First-principles data

Compound  System  Theory  Remark  lg(k/s⁻¹) per bond from Eyring theory at 80 °C and c(etchant) = 1 mol/L
the aqueous cleavage of the Si-H bond of SiH(SiH3)2-H (a cluster model of silicon) by HF2⁻  2 further explicit waters, etchant at 1 mol/L, associative path  ωB97M-V/C-PCM//B3LYP-D4  this method missed its lab check; the change with temperature is unreliable  0.0